Crystal; Symmetry; Theory; Result
C₂H₁₂F₆N₆Zr; P-1, triclinic; r2SCAN+rVV10; "hole effective mass at 20° from the normal to the bc plane 4.2 m_0; m*h (10° off [011]) 22 m_0; m*h (20° off [01−1]) 39 m_0"
C₈H₈Cl₄N₄Pt; Cmce, orthorhombic; r2SCAN+rVV10; "mh* along b 3.5 m_0; mh* along a 5.0 m_0; effective mass of holes in the c direction 7.9 m_0"